Simulation summary

When RuCo2PtAl4 (Cmmm) is calculated with DFT-r2SCAN, the lattice constant a is 5.796 Å, the lattice parameter b is 11.53 Å and the lattice parameter c is 2.996 Å.
When ScRu2Ge2 (I4/mmm) is calculated with r2SCAN+SOC, the average DOS within approximately ±0.4 eV of the Fermi level is 0.518 states/eV per atom.
We ran HISS on the Si_Ga defect (6-fold site) in Ca₃Cu₂Ga₉ (Immm) (2.78% Si) (remark: doubtful: the cell isn't fully relaxed) and found that its average DOS within approximately ±0.4 eV of the Fermi level is 0.192 states/eV per atom.
We ran DD-RSH-CAM on the neutral Hᵢ defect in La₂FeAlO₆ (R-3) (40-atom cell) (remark: not the ground state; doubtful) and found that its calculated widest gap in the density of states around E_F is 2.588 eV.
We ran DFT-HSE06 on the Nb_V defect in L12 VCo₃ (1 in 8) and found that its ΔE_sub is 0.01 eV.
We ran DFT-PBEsol on the neutral Vac_Zn defect in ZnPVO₅ (C2/c) (32-atom cell, from the pure elements) and found that its formation energy is -0.16 eV.
We ran HISS on the AuCu₅Sn₆ (11-20) surface (P-31m) (10.8 Å film) (remark: doubtful: it includes the strain energy of another functional's geometry) and found that its surface energy γ is 0.84 J/m^2.
We ran DFT (LDA) on Se substituting for P in Cu2PS4 (I-42m) (1 in 8) and found that its average DOS within approximately ±0.4 eV of the Fermi level is 0.668 states/eV per atom.